Simulation summary

clean (110) facet of NiAl, ordered monolayer of the sulfonic acid C6H6O3S (R-SO3H → RSO3* + ½ H2, R = phenyl) | r2SCAN+rVV10 on rev-vdW-DF2 geometries (remark: this kind of calculation missed its lab check) | packing density with the lowest energy per molecule (out of 3.46 and 4.33): 3.46 molecules/nm²
clean (110) facet of RuAl, ordered monolayer of the phosphonic acid C18H39O3P (R-PO(OH)2 → RPO3H* + ½ H2, R = octadecyl) | optB88-vdW on rev-vdW-DF2 geometries (remark: this kind of calculation missed its lab check; r2SCAN+rVV10's magnetism here may be an artefact) | packing density with the lowest energy per molecule (out of 3.19 and 3.99): 3.19 molecules/nm²
clean (10-10) facet of GaN, ordered monolayer of the carboxylic acid C12H24O2 (R-COOH → RCOO* + H*, R = undecyl, H* on a surface anion) | rev-vdW-DF2 (remark: this kind of calculation missed its lab check) | packing density with the lowest energy per molecule (out of 2.43, 3.04 and 4.06): 3.04 molecules/nm²
clean rutile GeO₂(110), ordered monolayer of the thiol C18H38S (R-SH → RS* + H*, R = octadecyl, H* on a surface anion) | rev-vdW-DF2 (remark: this kind of calculation missed its lab check; sensitive to the slab's thickness; at one density or more, not every molecule is bonded to the surface; at one density or more, protons moved, so the layer isn't quite the equation's product) | packing density with the lowest energy per molecule (out of 2.8, 3.74 and 4.2): 2.80 molecules/nm²